Calculated properties

- gaseous SeMePh⁺, doublet, cation of: methyl(phenyl)selenium: ωB97X-D3(BJ) zero point energy (ZPE) 3.523 eV
- gaseous Hf(OMe)4(NMe3), name: tetramethoxo(trimethylamine)hafnium: ωB97X-D3(BJ) zero point energy (ZPE) 7.892 eV
- gaseous Cr(C2Me2)(CO)4, name: (2-butyne)tetracarbonylchromium: ωB97X-D3(BJ) zero point energy (ZPE) 3.324 eV
- gaseous Ta(CH2SiMe3)Cl4⁺, doublet, cation of: tetrachloro(trimethylsilylmethyl)tantalum: ωB97X-D3(BJ) (remark: the ion is at best metastable) zero point energy (ZPE) 3.890 eV
- gaseous ZrF4(AsH3)⁻, doublet, in loosely held pieces, anion of: (arsine)tetrafluorozirconium: ωB97X-D3(BJ) zero point energy (ZPE) 0.827 eV
- gaseous MgCpCl⁻, doublet, anion of: chloro(cyclopentadienyl)magnesium: ωB97X-D3(BJ) zero point energy (ZPE) 2.287 eV
- gaseous Pt(CO)2(NCMe), name: (acetonitrile)dicarbonylplatinum: ωB97X-D3(BJ) zero point energy (ZPE) 1.721 eV
- gaseous CrCp(CO)(NO)⁺, doublet, cation of: carbonyl(cyclopentadienyl)(nitrosyl)chromium: ωB97X-D3(BJ) (remark: a ground state's spin is unsure) zero point energy (ZPE) 2.763 eV
- gaseous NbHEt4⁻, doublet, anion of: tetraethylhydridoniobium: ωB97X-D3(BJ) zero point energy (ZPE) 7.097 eV
- gaseous LaCp2(SH)⁻, doublet, anion of: bis(cyclopentadienyl)(sulfanyl)lanthanum: ωB97X-D3(BJ) zero point energy (ZPE) 4.771 eV
- gaseous SbH2(OSiMe3)⁺, doublet, in loosely held pieces, cation of: dihydrido(trimethylsiloxo)antimony: ωB97X-D3(BJ) zero point energy (ZPE) 3.501 eV
- gaseous Sn(hmds)(OH)⁺, doublet, cation of: (bis(trimethylsilyl)amido)(hydroxo)tin: ωB97X-D3(BJ) zero point energy (ZPE) 6.599 eV
- gaseous CoCp(CO)(NMe3), name: carbonyl(cyclopentadienyl)(trimethylamine)cobalt: ωB97X-D3(BJ) (remark: a ground state's spin is unsure) zero point energy (ZPE) 5.856 eV
- gaseous La(OH)(OiPr)2⁻, doublet, anion of: hydroxodiisopropoxolanthanum: ωB97X-D3(BJ) zero point energy (ZPE) 5.599 eV